Calculated properties

At the vdW-DF level, a Rh dopant on a Mg site in MgO2 (magnesium peroxide) (Pa-3) (site fraction 1/8) (remark: doubtful: it includes the strain energy of another functional's geometry) shows a substitution energy of 5.46 eV.

At the DFT-LDA level, Ga substituting for Zn in ZnCN2 (I-42d) (1 in 12) shows a M_tot per cell of 1 μB and a largest single-site spin moment (m_max) of 0.573 μB.

According to r²SCAN-L, neutral antisite Nb on the Ti sublattice in TiTa2NbC4 (P4/mmm) (32-atom supercell) has a density of states N(E) averaged over approximately E_F ± 0.4 eV of 0.331 states/eV per atom.

At the r²SCAN+D3(BJ)-ATM level, a P dopant on a Te site in Hf3S3Se2Te (P3m1) (site fraction 1/4) shows a density of states N(E) averaged over approximately E_F ± 0.4 eV of 0.105 states/eV per atom.